First-principles data

## reaction Mo((CH3)3CN)2* → Mo((CH3)3CN)* + (CH3)3CN* on Mo/N-terminated β-Mo2N(001)
rev-vdW-DF2 results
remark: this method missed its lab check; the program warned about an electronic state
activation barrier relative to the adsorbed reactant: 1.78 eV

## indium gallium zinc oxide (InGaZnO$_{4}$), recoil event initiated on the oxygen sublattice, layered Ga/Zn-ordered structure (b < a < c), PKA bonded to 2 Ga and 2 Zn, 182-atom supercell at 0 K, recoil along [0.39 -1 -0.17], 62° from aiming at a bonded neighbour, passing 0.5 Å from the O atom 4.2 Å ahead, one trajectory after a 14.3 eV recoil
r2SCAN molecular dynamics results
distance between the initial and final positions of the primary knock-on atom (PKA): 3.9 Å

## hydroxylated ($\bar{1}$11) surface of monoclinic HfO$_{2}$ with 2.3 terminal and 2.3 bridging OH groups per nm², surface Hf atom (bonded to 6 O, and to C of the adsorbate; 1.6 Å below the adsorbate-free surface's top heavy atom) beside the adsorbed product of the step O-H* + AlMe3 → O-AlMe2* + CH4, areal coverage of 0.76 per square nanometer
r2SCAN ΔSCF on r2SCAN+rVV10 geometries results
remark: its lab check passed, but had no case like this; its calibration, in a metal, may not carry over; the product may have lower forms; less sure for a transition metal in a compound
E$_{B}$(Hf 4f7/2) (adsorbate-free surface E$_{vac}$ = 0, calibrated to one experimental line): 21.55 eV

## the sublimation 1/2 Al2(C7H17N2O)2(Me)4(s) → AlC9H23N2O(g) (C7H17N2O has SMILES CN(C)CC([O-])CN(C)C), molecular crystal, space group P-1, 1 formula unit per primitive cell, hypothetical packing copied from the In analogue, an ordered model of a disordered crystal
PBE0-D4//rev-vdW-DF2 results
remark: the same calculation in rev-vdW-DF2 missed its lab check on differences between like compounds
sublimation enthalpy ΔH$_{sub}$ at 298 K: 113.0 kJ/mol

## gallium monoarsenide (GaAs), Ta on the Ga site, net magnetization 0 μB (q = +2), 1 μB (q = +1)
DFT-r2SCAN results
remark: this method missed its lab check
(2+/+) level relative to the valence band maximum: 0.05 eV
(2+/+) level's depth below the conduction band minimum: 0.91 eV

## amorphous In-Ga-O with In:Ga = 1:2, Ga atom (neighbours O at 1.75, 1.79 and 1.82 Å; nearest metal Ga at 2.84 Å; 2.15 Å from the defect) at an O vacancy (charge +2; the missing O was bonded to 2 Ga; nearest metals Ga at 2.2 Å, Ga at 2.7 Å, Ga at 2.9 Å, In at 3.4 Å and In at 3.5 Å)
DFT-r2SCAN results
remark: such values missed their lab check; a learned potential made the glass
⁷¹Ga QCC (C_Q): 62.0 MHz
EFG asymmetry parameter η: 0.48

## amorphous GeS2, one NH3 molecule
transition-state theory on rev-vdW-DF2 on r2SCAN+rVV10 geometries results
remark: not checked against measurements; a learned potential made the glass; uncertain by an order of magnitude or more; a real film may be far more permeable; in some cells one of the path's saddles is unconfirmed, so the barrier may be too low, or a lower path may be missing, or the barrier is only a lower bound for its path, or the top is approximate, as no saddle converged
5-cell median of log₁₀ permeability at 200 °C in the dilute limit, with permeability in mol·m/(m²·s·Pa): -15.2
5-cell median of log₁₀ permeability at 400 °C in the dilute limit, with permeability in mol·m/(m²·s·Pa): -15.0

## the gas-phase protolysis ScBr2Cl + HCl → ScBrCl2 + HBr
ωB97X-D3(BJ) results
entropy change of the reaction at 298 K and 1 bar: 2.4 J/(mol K)
ΔZPE_rxn: -1.0 kJ/mol

## Ru$_{50}$Ti$_{50}$ as a non-crystalline solid, quenched from the melt
DFT-PBEsol results
remark: a learned potential made the glass
smallest distance between two ruthenium atoms: 2.43 Å
shortest Ru–Ti distance: 2.28 Å
smallest distance between two titanium atoms: 2.63 Å

## amorphous In-Ga oxide (In:Ga = 2:1), O atom (neighbours Ga at 2.03 Å (which has 5 O), In at 2.08 Å (4 O), In at 2.14 Å (6 O); 2.39 Å from the defect) at an O vacancy (charge +2; the missing O was bonded to 4 In; nearest metals In at 2.2 Å, In at 2.4 Å, In at 2.6 Å, In at 2.7 Å and In at 3.5 Å)
r2SCAN ΔSCF results
remark: not checked against measurements; a learned potential made the glass; without the cell's charged background, about 0.2 eV higher per unit of positive charge
core-electron binding energy shift ΔCEBE of O 1s from the O mean in the defect-free film: -0.17 eV

## reaction Ru(cyclo[C(C(CH3)2)CHCHC(CH3)CHCH])(tmm)* → Ru(tmm)* + cyclo[C(C(CH3)2)CHCHC(CH3)CHCH]* on Ru(0001), tmm: trimethylenemethane
harmonic transition-state theory on r2SCAN+rVV10//rev-vdW-DF2 results
remark: the same calculation in rev-vdW-DF2 missed its lab check on barriers; an adsorbate's ring lies on the surface, and has nearly left its metal
log10 of the forward rate coefficient in s⁻¹ at 200 °C: 3.7
log10 of the forward rate coefficient in s⁻¹ at 300 °C: 5.1
log10 of the forward rate coefficient in s⁻¹ at 400 °C: 6.2

## ordered Hf$_{0.5}$Zr$_{0.5}$O$_{2}$ in Pc, No. 7, Al-Al pair (Al$_{\mathrm{Hf}}$–Al$_{\mathrm{Hf}}$), polar orthorhombic phase, Hf and Zr in alternate (001) planes, charge -1, spin 1/2, about C1 symmetry, nucleus: Zr with 7 O at 2.03 to 2.33 Å, 2.22 Å from the atom with the most spin
r2SCAN on HSE06 geometries results
remark: this charge is never the stable one; the isotropic part is numerically unsure by about 3 MHz; the isotropic part lacks core polarization; in a test radical the isotropic part was over 25% off the all-electron value
isotropic ⁹¹Zr HFCC: 5.05 MHz

## 4H-carborundum, Be-Ga pair (Be$_{\mathrm{Si}}$–Ga$_{\mathrm{Si}}$), 4H polytype, charge 0, spin 1/2, on the hexagonal site of Si and the hexagonal site of Si, about C1 symmetry, nucleus: Si with 4 C at 1.85 to 1.91 Å, 1.87 Å from the atom with the most spin
r2SCAN on HSE06 geometries results
remark: not fully relaxed; probably depends on the cell's size; the isotropic part lacks core polarization
²⁹Si a$_{iso}$: 14.7 MHz
b(²⁹Si) (A∥ = a + 2b): -0.72 MHz

## O-transfer step from adsorbed CCCHCHCO to the Rh(100) surface, CCCHCHCO* → CCHCHCC* + O*
rev-vdW-DF2 results
remark: not checked against measurements
ΔE of reaction with adsorbates at infinite separation: 0.48 eV

## B-diniobium pentoxide, Cu on the Nb site
DFT-r2SCAN results
distance between Cu and its nearest neighbor O in the +1 charge state: 1.79 Å
Cu displacement from the ideal lattice site, charge state +1: 0.45 Å
distance between Cu and its nearest neighbor O in the -3 charge state: 1.90 Å
Cu displacement from the ideal lattice site, charge state -3: 0.16 Å
distance between Cu and its nearest neighbor O in the -4 charge state: 1.99 Å
Cu displacement from the ideal lattice site, charge state -4: 0.09 Å

## CH$_{2}$CH* splitting into CH$_{2}$* and CH* on the (110) facet of D0₂₃-ZrAl$_{3}$, Al-terminated
harmonic transition-state theory on RPBE//rev-vdW-DF2 results
log10 of the forward rate coefficient in s⁻¹ at 200 °C: -1.3
log10 of the forward rate coefficient in s⁻¹ at 300 °C: 1.1
log10 of the forward rate coefficient in s⁻¹ at 400 °C: 2.9
base-10 logarithm of the per-site reverse rate constant in s⁻¹ at 300 °C and unit coverages: -2.3